{"formula": "ordered Cd0.25Zn0.75Se", "sg": "Pmm2, #25", "xc": "MS0", "mean atomic volume [Å^3/atom]": 24.3}
{"formula": "Ru2CoAl4", "sg": "R-3m, #166", "case": "+2% axial strain along [11-20] at fixed cross-section", "xc": "BLYP", "near-Fermi-level density of states (DOS, window half-width ≈ 0.2 eV) [states/eV per atom]": 0.513}
{"formula": "IrPdCuGa", "sg": "F-43m, #216", "case": "biaxially strained by +2% in the (001) plane, cell otherwise fixed", "xc": "r2SCAN meta-GGA", "near-Fermi-level density of states (DOS, window half-width ≈ 0.2 eV) [states/eV per atom]": 0.350, "average vF [10⁵ m/s]": 5.753, "E_strained − E_unstrained [meV atom⁻¹]": 14.30, "mean in-plane normal stress in the tension-positive convention [GPa]": 8.113}
{"formula": "Fe3GaGe2", "sg": "Cmmm, #65", "xc": "r²SCAN+rVV10", "magnetic moment [Bohr magnetons per atom]": 0.99}
{"formula": "ordered SnGe1.5Si0.5N4", "sg": "R3m, #160", "case": "ε_[0001] = +0.75%, uniaxial", "xc": "AM05", "computed energy band gap [eV]": 1.52}
{"formula": "ordered TiRh2Si0.5Ge0.5", "sg": "Cmmm, #65", "case": "-0.75% (001) biaxial strain", "xc": "HSE06 hybrid DFT", "computed energy band gap [eV]": 0.00}
{"formula": "TiMoPt2Al4", "sg": "Pmmm, #47", "xc": "r2SCAN meta-GGA", "near-Fermi-level density of states (DOS, window half-width ≈ 0.2 eV) [states/eV per atom]": 0.672}
{"formula": "ScHfRuCu", "sg": "F-43m, #216", "xc": "DFT-LDA", "mean atomic volume [Å^3/atom]": 15.9}
{"formula": "Li2TlAlSe4", "sg": "I-4, #82", "case": "-1% (001) biaxial strain", "xc": "r2SCAN meta-GGA", "remark": "without LO-TO splitting", "ω_max(Γ) [cm-1]": 371}
{"formula": "Mg3GaN", "sg": "Pm-3m, #221", "xc": "DFT-LDA", "Poisson's ratio from the Hill-averaged bulk and shear moduli": 0.207, "aggregate compressional wave velocity VP [km/s]": 6.778, "transverse sound velocity vt of the polycrystalline aggregate [km/s]": 4.120, "elastic-constant Debye temperature TD [K]": 546.5}
{"formula": "ordered Cu3In0.5Al0.5", "sg": "P-6m2, #187", "xc": "r2SCAN meta-GGA", "ρ_calc [g/cm³]": 8.372, "mean nearest-neighbour distance [Å]": 2.573, "lattice parameter along the a axis [Å]": 5.310, "cell parameter along the c axis [Å]": 4.249, "average distance from the In site to its 12 nearest neighbors [Å]": 2.663}
{"formula": "La2GdAl3Te6", "sg": "P1, #1", "xc": "HSE06 hybrid DFT", "remark": "doubtful: it includes the strain energy of another functional's geometry", "E_mix (ref. LaAlTe2 and GdAlTe2, both Pm) [meV atom⁻¹]": 2.895}
{"formula": "strontium pyrotantalate", "sg": "Cmcm, #63", "case": "under 20 GPa pressure", "xc": "HISS+SOC", "computed energy band gap [eV]": 4.64, "experiment": "Sr2Ta2O7 (Cmcm) at ambient pressure: band gap = 4.5 eV"}
{"formula": "ordered Ba0.5Ca0.5Te", "sg": "R3m, #160", "xc": "rSCAN", "computed direct gap Eg,dir [eV]": 2.369}
{"formula": "CuC2N2Se2", "sg": "P-1, #2", "xc": "r²SCAN+D3(BJ)", "lowest zone-centre optic mode frequency (negative when imaginary) [cm-1]": 48.10}
{"formula": "Heusler FeCo2Ge", "sg": "Fm-3m", "case": "+2.4% uniaxial strain along [110], other dimensions held", "xc": "SevenNet-0 (machine-learned potential)", "E_strained − E_unstrained [meV atom⁻¹]": 2.739, "stress along the uniaxial loading direction (positive for tension) [GPa]": 3.469}
{"formula": "CuInSiS4", "sg": "I-4, #82", "xc": "r2SCAN meta-GGA", "remark": "without LO-TO splitting", "ω_max(Γ) [cm-1]": 521}
{"formula": "cadmium hafnate", "sg": "R-3, #148", "case": "biaxially strained by +2.4% in the (10-10) plane, cell otherwise fixed", "xc": "PET-OMAD-S (machine-learned potential)", "lowest zone-centre optic mode frequency (negative when imaginary) [cm-1]": 87.86}
{"formula": "Fe6Ga2C", "sg": "P4/mmm", "xc": "MACE-MPA-0 (machine-learned potential)", "enthalpy of formation [eV atom⁻¹]": -0.10}
{"formula": "K2Li2PbO4", "sg": "C2/m", "xc": "GGA-PBEsol", "remark": "without LO-TO splitting", "ω_max(Γ) [cm-1]": 585}
{"formula": "ordered Cd0.25Hg0.5Zn0.25S", "sg": "Amm2, #38", "xc": "r2SCAN meta-GGA", "ρ_calc [g/cm³]": 6.088, "mean nearest-neighbour distance [Å]": 2.444, "lattice parameter along the a axis [Å]": 4.070, "length of lattice vector b [Å]": 8.183, "cell parameter along the c axis [Å]": 11.58, "average bond length from S to its 4 closest atoms [Å]": 2.505}
{"formula": "Cd3HgZn2Se6", "sg": "Cm", "xc": "Stillinger-Weber (force field)", "transverse sound velocity vt of the polycrystalline aggregate [km/s]": 2.124, "elastic-constant Debye temperature TD [K]": 238.3}
{"formula": "calcium chloride iodide", "sg": "C2/m, #12", "xc": "DFT-LDA", "mean atomic volume [Å^3/atom]": 31.8}
{"formula": "ZrOHI", "sg": "R-3m", "xc": "DFT-LDA", "mean atomic volume [Å^3/atom]": 15.2}
{"formula": "stannite-type Cu2HgSiTe4", "case": "+2% (110) biaxial strain", "xc": "PET-MAD-S 1.6+D3(BJ) (machine-learned potential)", "E_strained − E_unstrained [meV atom⁻¹]": 7.021, "mean in-plane normal stress in the tension-positive convention [GPa]": 1.950}
{"formula": "ordered Cs0.75Rb0.25AsH", "sg": "P1, #1", "xc": "HSE06 hybrid DFT", "lowest zone-centre optic mode frequency (negative when imaginary) [cm-1]": 33.54}
{"formula": "WZrC2", "sg": "P-6", "xc": "HSE03", "computed energy band gap [eV]": 0.00}
{"formula": "Ca3Hf3Sb2P4", "sg": "P-1, #2", "xc": "r2SCAN meta-GGA", "lowest zone-centre optic mode frequency (negative when imaginary) [cm-1]": 75.86}
{"formula": "Na4HgP2", "sg": "R-3m, #166", "xc": "PBE0", "computed direct gap Eg,dir [eV]": 2.423}
{"formula": "LaSeS", "sg": "Cm, #8", "xc": "PET-OMat-S (machine-learned potential)", "transverse sound velocity vt of the polycrystalline aggregate [km/s]": 2.076, "elastic-constant Debye temperature TD [K]": 226.3}
{"formula": "Ga6P5Sb", "sg": "P3m1", "xc": "GGA-PBEsol", "computed energy band gap [eV]": 0.00}
{"formula": "TiCoGe", "sg": "P63/mmc", "xc": "PET-OMat-S (machine-learned potential)", "bulk modulus K [GPa]": 158}